Simulation summary

r²SCAN shifted to the HSE06 gap predicts that TlCr2RhO8 (space group P-3m1) has a long-wavelength index of refraction of 2.43, an ε∞ of 5.89, an optical constant n at 589 nm of 2.74, a zero-frequency electronic birefringence Δn(0) of 0.203, a birefringence at 589 nm of 0.437 and an E_onset (direct absorption, α = 1/μm) of 2.63 eV.
r²SCAN shifted to the HSE06 gap predicts that MnGe4Se5 (space group I4) has a long-wavelength index of refraction of 4.57, an ε∞ of 20.9, an optical constant n at 589 nm of 5.31, a zero-frequency electronic birefringence Δn(0) of 0.700, a birefringence at 589 nm of 0.651 and an E_onset (direct absorption, α = 1/μm) of 1.20 eV.
r²SCAN shifted to the HSE06 gap predicts that double perovskite Ca2MgTeO6 has a long-wavelength index of refraction of 1.83, an ε∞ of 3.34, an optical constant n at 589 nm of 1.85, a zero-frequency electronic birefringence Δn(0) of 0.013, a birefringence at 589 nm of 0.013 and an Abbe no. of 50.
r²SCAN shifted to the HSE06 gap gives SmTbO2Se (space group P3m1) a long-wavelength index of refraction of 2.25, an ε∞ of 5.07, an optical constant n at 589 nm of 2.33, a zero-frequency electronic birefringence Δn(0) of 0.036, a birefringence at 589 nm of 0.037 and an Abbe no. of 23.
r²SCAN+rVV10 shifted to the HSE06 gap gives InGaS3 (space group P1) a long-wavelength index of refraction of 2.48, an ε∞ of 6.17, an optical constant n at 589 nm of 2.67, a zero-frequency electronic birefringence Δn(0) of 0.070, a birefringence at 589 nm of 0.129 and an E_onset (direct absorption, α = 1/μm) of 1.86 eV.
r²SCAN+rVV10 shifted to the HSE06 gap gives AlSCl7 (space group Pc) a long-wavelength index of refraction of 1.84, an ε∞ of 3.38, an optical constant n at 589 nm of 1.90, a zero-frequency electronic birefringence Δn(0) of 0.103, a birefringence at 589 nm of 0.118 and an Abbe no. of 18.
r²SCAN shifted to the HSE06 gap gives Ca3Mn2N4 (space group Pnna) a long-wavelength index of refraction of 2.97, an ε∞ of 8.85, an optical constant n at 589 nm of 2.71, a zero-frequency electronic birefringence Δn(0) of 0.652, a birefringence at 589 nm of 0.203 and an E_onset (direct absorption, α = 1/μm) of 1.39 eV.
r²SCAN shifted to the HSE06 gap gives Ca3MgU2N6 (space group C2/m) a long-wavelength index of refraction of 2.45, an ε∞ of 6.02, an optical constant n at 589 nm of 2.61, a zero-frequency electronic birefringence Δn(0) of 0.190, a birefringence at 589 nm of 0.225 and an E_onset (direct absorption, α = 1/μm) of 2.35 eV.
r²SCAN shifted to the HSE06 gap gives Ca2ZnAsN (space group P21/m) a long-wavelength index of refraction of 2.77, an ε∞ of 7.69, an optical constant n at 589 nm of 3.19, a zero-frequency electronic birefringence Δn(0) of 0.302, a birefringence at 589 nm of 0.474 and an E_onset (direct absorption, α = 1/μm) of 1.87 eV.
r²SCAN+rVV10 shifted to the HSE06 gap gives Rb3Pr2YSe6 (space group C2/m) a long-wavelength index of refraction of 2.27, an ε∞ of 5.13, an optical constant n at 589 nm of 2.42, a zero-frequency electronic birefringence Δn(0) of 0.118, a birefringence at 589 nm of 0.165 and an Abbe no. of 10.
r²SCAN+rVV10 shifted to the HSE06 gap gives InAlTe2 (space group I-42d) a long-wavelength index of refraction of 3.20, an ε∞ of 10.2, an optical constant n at 589 nm of 4.16, a zero-frequency electronic birefringence Δn(0) of 0.541, a birefringence at 589 nm of 0.889 and an E_onset (direct absorption, α = 1/μm) of 1.97 eV.
r²SCAN shifted to the HSE06 gap predicts that CaY2SnO6 (space group R-3) has a long-wavelength index of refraction of 1.88, an ε∞ of 3.53, an optical constant n at 589 nm of 1.91, a zero-frequency electronic birefringence Δn(0) of 0.043, a birefringence at 589 nm of 0.045 and an Abbe no. of 44.
r²SCAN+U shifted to the HSE06 gap gives Cu2NiO4 (space group C2/m) a long-wavelength index of refraction of 2.69, an ε∞ of 7.25, an optical constant n at 589 nm of 3.55, a zero-frequency electronic birefringence Δn(0) of 0.847, a birefringence at 589 nm of 1.233 and an E_onset (direct absorption, α = 1/μm) of 1.96 eV.
r²SCAN+rVV10 shifted to the HSE06 gap gives C4H5AgN4O3 (space group P21) a long-wavelength index of refraction of 1.84, an ε∞ of 3.37, an optical constant n at 589 nm of 1.89, a zero-frequency electronic birefringence Δn(0) of 0.352, a birefringence at 589 nm of 0.400 and an Abbe no. of 18.
r²SCAN shifted to the HSE06 gap predicts that Y2AgNpO8 (space group C2/m) (remark: Its Ag is formally divalent, but has no moment here. Opposed spins weren't tried, and may lie lower and have a far wider gap, so this state and its values may be false) has a long-wavelength index of refraction of 2.24, an ε∞ of 5.02, an optical constant n at 589 nm of 2.39, a zero-frequency electronic birefringence Δn(0) of 0.390, a birefringence at 589 nm of 0.502 and an E_onset (direct absorption, α = 1/μm) of 2.75 eV.
r²SCAN+U shifted to the HSE06 gap predicts that Ca2NiMnO6 (space group P312) has a long-wavelength index of refraction of 2.20, an ε∞ of 4.84, an optical constant n at 589 nm of 2.33, a zero-frequency electronic birefringence Δn(0) of 0.289, a birefringence at 589 nm of 0.347 and an Abbe no. of 11.
r²SCAN+rVV10 shifted to the HSE06 gap predicts that CuSe6F2 (space group P-1) has a long-wavelength index of refraction of 2.64, an ε∞ of 6.99, an optical constant n at 589 nm of 2.96, a zero-frequency electronic birefringence Δn(0) of 0.859, a birefringence at 589 nm of 1.471 and an E_onset (direct absorption, α = 1/μm) of 1.71 eV.
r²SCAN+rVV10 shifted to the HSE06 gap predicts that C7H7N3O2 (space group Pc) has a long-wavelength index of refraction of 2.24, an ε∞ of 5.01, an optical constant n at 589 nm of 3.65, a zero-frequency electronic birefringence Δn(0) of 1.073, a birefringence at 589 nm of 3.169 and an E_onset (direct absorption, α = 1/μm) of 2.15 eV.
r²SCAN shifted to the HSE06 gap+SOC gives Tl3SbS3 (space group R3m) a long-wavelength index of refraction of 3.08, an ε∞ of 9.46, an optical constant n at 589 nm of 3.70, a zero-frequency electronic birefringence Δn(0) of 0.207, a birefringence at 589 nm of 0.174 and an E_onset (direct absorption, α = 1/μm) of 1.82 eV.
r²SCAN shifted to the HSE06 gap predicts that Rb4AgCu3F12 (space group I4/mmm) has a long-wavelength index of refraction of 3.06, an ε∞ of 9.39, an optical constant n at 589 nm of 1.09, a zero-frequency electronic birefringence Δn(0) of 0.825, a birefringence at 589 nm of 0.306 and an E_onset (direct absorption, α = 1/μm) of 0.52 eV.
r²SCAN+rVV10 shifted to the HSE06 gap predicts that Rb2TaBr6 (space group Fm-3m) has a long-wavelength index of refraction of 2.15, an ε∞ of 4.61, an optical constant n at 589 nm of 1.74, an E_onset (direct absorption, α = 1/μm) of 1.38 eV, a calculated absorption threshold measured from the band-gap energy of 0.27 eV and an E_onset (direct absorption, α = 10/μm) of 1.39 eV.
r²SCAN+U+rVV10 shifted to the HSE06 gap gives VCl2F (space group C2/m) a long-wavelength index of refraction of 1.91, an ε∞ of 3.64, an optical constant n at 589 nm of 1.99, a zero-frequency electronic birefringence Δn(0) of 0.347, a birefringence at 589 nm of 0.431 and an E_onset (direct absorption, α = 1/μm) of 2.71 eV.
r²SCAN shifted to the HSE06 gap predicts that LaAgW2O8 (space group C2/m) has a long-wavelength index of refraction of 2.10, an ε∞ of 4.42, an optical constant n at 589 nm of 2.16, a zero-frequency electronic birefringence Δn(0) of 0.055, a birefringence at 589 nm of 0.065 and an Abbe no. of 29.
r²SCAN+U+rVV10 shifted to the HSE06 gap gives EuMnI4 (space group P2/m) a long-wavelength index of refraction of 2.00, an ε∞ of 3.99, an optical constant n at 589 nm of 2.08, a zero-frequency electronic birefringence Δn(0) of 0.075, a birefringence at 589 nm of 0.128 and an E_onset (direct absorption, α = 1/μm) of 2.60 eV.
r²SCAN+U+rVV10 shifted to the HSE06 gap gives RbCaTiCl6 (space group C2/c) a long-wavelength index of refraction of 1.66, an ε∞ of 2.77, an optical constant n at 589 nm of 1.69, a zero-frequency electronic birefringence Δn(0) of 0.024, a birefringence at 589 nm of 0.028 and an Abbe no. of 30.
r²SCAN shifted to the HSE06 gap gives Zn2(SeO3)F2 (space group Pnma) a long-wavelength index of refraction of 1.78, an ε∞ of 3.18, an optical constant n at 589 nm of 1.81, a zero-frequency electronic birefringence Δn(0) of 0.105, a birefringence at 589 nm of 0.113 and an Abbe no. of 45.
r²SCAN+rVV10 shifted to the HSE06 gap gives Rb2B2P2S9 (space group Pmn21) a long-wavelength index of refraction of 2.13, an ε∞ of 4.54, an optical constant n at 589 nm of 2.21, a zero-frequency electronic birefringence Δn(0) of 0.042, a birefringence at 589 nm of 0.054 and an Abbe no. of 20.
r²SCAN+rVV10 shifted to the HSE06 gap predicts that K2Na2CeS4 (space group C2/m) has a long-wavelength index of refraction of 2.02, an ε∞ of 4.08, an optical constant n at 589 nm of 2.20, a zero-frequency electronic birefringence Δn(0) of 0.170, a birefringence at 589 nm of 0.259 and an E_onset (direct absorption, α = 1/μm) of 2.53 eV.
r²SCAN shifted to the HSE06 gap predicts that BiCrO4Cl (space group C2/m) has a long-wavelength index of refraction of 2.27, an ε∞ of 5.15, an optical constant n at 589 nm of 2.40, a zero-frequency electronic birefringence Δn(0) of 0.178, a birefringence at 589 nm of 0.201 and an Abbe no. of 12.
r²SCAN+U+rVV10 shifted to the HSE06 gap gives KMnBr2F (space group P4/mmm) a long-wavelength index of refraction of 1.76, an ε∞ of 3.11, an optical constant n at 589 nm of 1.80, a zero-frequency electronic birefringence Δn(0) of 0.127, a birefringence at 589 nm of 0.141 and an Abbe no. of 34.
r²SCAN+rVV10 shifted to the HSE06 gap gives NaAlI4 (space group Pnma) a long-wavelength index of refraction of 1.92, an ε∞ of 3.68, an optical constant n at 589 nm of 1.97, a zero-frequency electronic birefringence Δn(0) of 0.011, a birefringence at 589 nm of 0.011 and an Abbe no. of 24.
r²SCAN+rVV10 shifted to the HSE06 gap predicts that LiSnBr3 (space group Cmc21) has a long-wavelength index of refraction of 2.05, an ε∞ of 4.21, an optical constant n at 589 nm of 2.15, a zero-frequency electronic birefringence Δn(0) of 0.070, a birefringence at 589 nm of 0.080 and an Abbe no. of 14.